DFT results

K2MgMnF6 in C2/m; DFT (PBE); arithmetic mean of the Voigt and Reuss shear moduli: 26.27 GPa; VRH-averaged elastic modulus E: 67.41 GPa; max. atomic spin moment ms: 4.189 Bohr magnetons; Poisson's ratio from the Hill-averaged bulk and shear moduli: 0.283; longitudinal sound velocity vl (polycrystalline): 5.273 km/s; isotropic aggregate VS: 2.901 km/s
ZrSi5N8 in R-3m; PET-OMat-S (machine-learned potential); arithmetic mean of the Voigt and Reuss shear moduli: 184.7 GPa; VRH-averaged elastic modulus E: 440.6 GPa; elastic tensor component C11: 541.2 GPa; elastic tensor component C12: 111.3 GPa; elastic tensor component C13: 103.7 GPa; elastic tensor component C33: 440.6 GPa
SiGe in R-3m; PET-OMAD-S (machine-learned potential); arithmetic mean of the Voigt and Reuss shear moduli: 45.41 GPa; VRH-averaged elastic modulus E: 113.6 GPa; elastic tensor component C11: 144.8 GPa; elastic tensor component C12: 47.32 GPa; elastic tensor component C13: 36.81 GPa; elastic tensor component C33: 151.9 GPa
ZrTiAs2 in P3m1, P3m1 chemical order, 32% hetero-pairs; PET-OMat-S (machine-learned potential); arithmetic mean of the Voigt and Reuss shear moduli: 65.49 GPa; VRH-averaged elastic modulus E: 165.4 GPa; largest normal-mode wavenumber at the simulation cell's Brillouin-zone center: 285.2 cm⁻¹; ΔE relative to the P-6m2 ordered structure (27% unlike pairs): 3.289 meV/atom
AuPd3 in Pm-3m, constrained to the AuAg3 lattice; PET-OMAD-S (machine-learned potential); arithmetic mean of the Voigt and Reuss shear moduli: 25.32 GPa; VRH-averaged elastic modulus E: 70.78 GPa; elastic tensor component C11: 133.9 GPa; elastic tensor component C12: 105.9 GPa; elastic tensor component C44: 37.61 GPa
Ca2Hg3Sn in R-3m; SevenNet-0 (machine-learned potential); arithmetic mean of the Voigt and Reuss shear moduli: 8.11 GPa; VRH-averaged elastic modulus E: 22.71 GPa; elastic tensor component C11: 62.72 GPa; elastic tensor component C12: 38.67 GPa; elastic tensor component C13: 32.65 GPa; elastic tensor component C33: 34.94 GPa
Mg4CdHgAs4 in Pm; MACE-MPA-0 (machine-learned potential); arithmetic mean of the Voigt and Reuss shear moduli: 12.67 GPa; VRH-averaged elastic modulus E: 35.00 GPa; Poisson's ratio from the Hill-averaged bulk and shear moduli: 0.381; longitudinal sound velocity vl (polycrystalline): 3.537 km/s; isotropic aggregate VS: 1.553 km/s; Debye temperature from elastic constants: 185.1 K
cubic calcium zirconium oxide in Pm-3m; MACE-MPA-0+D3(BJ) (machine-learned potential); arithmetic mean of the Voigt and Reuss shear moduli: 81.49 GPa; VRH-averaged elastic modulus E: 210.4 GPa; elastic tensor component C11: 346.1 GPa; elastic tensor component C12: 78.73 GPa; elastic tensor component C44: 57.83 GPa; Poisson's ratio from the Hill-averaged bulk and shear moduli: 0.291 [experimental value: CaZrO3 (Pnma): Young's modulus 180 GPa (ceramic)]
SnSiC2 in P3m1; MACE-MPA-0 (machine-learned potential); arithmetic mean of the Voigt and Reuss shear moduli: 82.47 GPa; VRH-averaged elastic modulus E: 212.7 GPa; elastic tensor component C11: 282.2 GPa; elastic tensor component C12: 107.3 GPa; elastic tensor component C13: 95.00 GPa; elastic tensor component C33: 363.0 GPa
BaLi2Se2 in I4/mmm; PET-OMat-S (machine-learned potential); arithmetic mean of the Voigt and Reuss shear moduli: 20.86 GPa; VRH-averaged elastic modulus E: 52.73 GPa; elastic tensor component C11: 82.00 GPa; elastic tensor component C12: 10.73 GPa; elastic tensor component C13: 21.62 GPa; elastic tensor component C33: 63.59 GPa
In4P2AsSb in Amm2; PET-OMat-S (machine-learned potential); arithmetic mean of the Voigt and Reuss shear moduli: 25.56 GPa; VRH-averaged elastic modulus E: 65.04 GPa; Poisson's ratio from the Hill-averaged bulk and shear moduli: 0.273; calculated Vickers hardness (empirical relation): 3.859 GPa; longitudinal sound velocity vl (polycrystalline): 4.034 km/s; isotropic aggregate VS: 2.255 km/s
sulphur in P3_221; DFT (PBEsol); arithmetic mean of the Voigt and Reuss shear moduli: 6.79 GPa; VRH-averaged elastic modulus E: 17.05 GPa; elastic tensor component C11: 6.88 GPa; elastic tensor component C12: 2.54 GPa; elastic tensor component C13: 6.95 GPa [experimental value: S (Fddd): Young's modulus 19.5 GPa; S (orthorhombic, Fddd): shear modulus 5.3 GPa (single crystal, 298 K, isotropic average)]